compound, case, theory, remark, areal density of contacts from the film's Hf to the electrode's Mo [per nm²], shortest length of contacts from the film's Hf to the electrode's Mo [Å], mean length of contacts from the film's Hf to the electrode's Mo [Å]
a shorted capacitor of polar (Pca21) Hf0.5Zr0.5O2 (001) between Mo(110) electrodes, "8 cation planes thick, ordered alloy, bcc Mo strained to fit the film, abrupt single-domain model, polarization counted from cubic fluorite, with 1 O added for each outermost cation at its top interface, polarized toward the top interface, at the interface that the polarization points away from", r²SCAN+rVV10, not checked against measurements, 12.6, 2.94, 3.41